Computed values

C$_{7}$H$_{4}$NiO$_{2}$S$_{7}$ [C2/c, no. 15], at 4 GPa by MACE-MPA-0+D3(BJ) (machine-learned potential) => wavenumber of the lowest-lying optical phonon at the Brillouin zone centre (negative if imaginary) 37.43 cm⁻¹
RbMg$_{2}$Zn$_{2}$Bi$_{3}$ [R$\bar{3}$m, no. 166] by PET-MAD-S 1.6 (machine-learned potential) => wavenumber of the lowest-lying optical phonon at the Brillouin zone centre (negative if imaginary) 30.45 cm⁻¹